Calculated properties

1. GaN (P63mc) with Cd on 1.39% of the Ga sites (6.1×10²⁰ cm⁻³), periodic array of neutral dopants, at the undoped r2SCAN lattice, site symmetry 3m: r2SCAN (remark: not checked against measurements) mean nearest-neighbor distance of Cd 2.167 Å, shortest nearest-neighbor distance of Cd 2.162 Å, longest nearest-neighbor distance of Cd 2.168 Å, displacement of Cd from the lattice site 0.01 Å, magnetic moment per dopant 0.57 μB, mean nearest-neighbor distance of the replaced atom in the undoped host 1.948 Å
2. F-43m GaAs containing 6.9×10²⁰ cm⁻³ of Cd_Ga defects (3.12% of Ga sites), periodic array of neutral dopants, at the undoped r2SCAN lattice, site symmetry -43m: r2SCAN (remark: not checked against measurements) mean nearest-neighbor distance of Cd 2.571 Å, displacement of Cd from the lattice site 0.00 Å, mean nearest-neighbor distance of the replaced atom in the undoped host 2.454 Å